First-principles data

Q: What does HISS give for Cu3Ag (I4/mmm) (lattice fixed to that of Pd3Ag)?
A: The calculated bandgap energy is 0.0 eV.

Task: estimate the WC result for SrInGeH (P3m1) (remark: doubtful).
Answer: conduction-band effective mass 0.24 m_0

Q: What does DFT-HSE06 give for antiperovskite Mn3AgN (remark: not the ground state; without LO-TO splitting)?
A: The top zone-centre optical mode is 570 cm-1.

Task: estimate the DFT-HSE06 result for HfTi3Zn2 (P-3m1) (lattice fixed to that of HfTi3Al2).
Answer: calculated bandgap energy 0.0 eV

Q: What does optB88-vdW give for Sn2Si3 (Imm2)?
A: The average volume per atom is 26 Å^3/atom.

Q: What does DFT-r2SCAN give for MgCdAl4O8 (F-43m)?
A: The static dielectric constant is 9.

Q: What does PET-MAD-S 1.6 (machine-learned potential) give for Sn2Si3C3 (Pm) (+1% (100) biaxial strain, out-of-plane dimension fixed)?
A: The strain energy per atom is 1.431 meV per atom.

Q: What does PET-OMAD-S (machine-learned potential) give for Sr3Ca3Ag4Zn2 (C2/m)?
A: The shear modulus (VRH average) is 18.75 GPa, the aggregate Young's modulus Y (VRH) is 47.57 GPa, the highest Gamma-point phonon wavenumber of the calculated cell is 163.1 cm-1, the ΔH_mix relative to Ca3Ag2Zn (Cmmm) and Sr3Ag2Zn (Cmmm) is 14.94 meV per atom, the ν_VRH is 0.268 and the aggregate compressional wave velocity VP is 3.437 km/s.